MoCrTa₄Ti₄ (space group P1̄), -2.4% (001) biaxial strain
functional: PET-MAD-S 1.6 (machine-learned potential)
strain-induced change in total energy: 13.10 meV/atom
average of the two in-plane principal stresses (tension taken as positive): -5.347 GPa

zinc-blende beryllium telluride, uniaxial [110] strain of -1.5%
functional: r²SCAN
strain-induced change in total energy: 1.782 meV/atom
applied uniaxial stress (σ > 0 for tension): -1.681 GPa